hybrid DFT (HSE06) predicts that Ru at an interstitial site in zinc-blende CdTe has a shortest Ru–Te bond length, q = +2 of 2.70 Å, a shortest Ru–Te bond length, q = +1 of 2.80 Å and a shortest Ru–Cd bond length, q = 0 of 2.61 Å.